Simulation summary

1. Ti2Rh2Au (P4/mbm): r²SCAN average partial charge on titanium by Bader partitioning 1.50 e, average partial charge on rhodium by Bader partitioning -1.17 e, average partial charge on gold by Bader partitioning -0.67 e
2. triclinic C44H24N4 (P-1, No. 2): r2SCAN+rVV10 average partial charge on carbon by Bader partitioning 0.07 e, average partial charge on hydrogen by Bader partitioning 0.07 e, average partial charge on nitrogen by Bader partitioning -1.23 e